According to r2SCAN, the (101) surface plane of NiNb (P4/mmm) (13.2 Å thin film) has a specific surface energy of 2.4 J/m².